Simulation summary

## Cd3HgSe4 in Cmmm
DFT (PBEsol) results
ρ: 7.757 g/cm3
avg. NN distance rNN: 2.707 Å
cell parameter a: 8.147 Å
lattice constant b: 11.19 Å
lattice constant c: 4.009 Å
⟨d⟩ from the Hg site to its 2 NNs: 2.616 Å

## cubic Ta in Im-3m, cubic
DFT (LDA) results
ρ: 17.37 g/cm3
avg. NN distance rNN: 2.822 Å
cell parameter a: 3.258 Å
⟨d⟩ from the Ta site to its 8 NNs: 2.822 Å
measured: density = 16.6 g/cm³ (bulk), a = 3.303 Å (cubic)

## cubic BiI in F-43m, cubic
PBE+D3(BJ) results
ρ: 5.431 g/cm3
avg. NN distance rNN: 3.219 Å
cell parameter a: 7.434 Å
shortest interatomic distance involving Bi: 3.219 Å

## trigonal BiSbS2 in P3m1, trigonal
PBE+D3(BJ) results
ρ: 6.385 g/cm3
avg. NN distance rNN: 2.784 Å
cell parameter a: 4.050 Å
lattice constant c: 21.69 Å
d_avg (S site to first-shell neighbours): 2.840 Å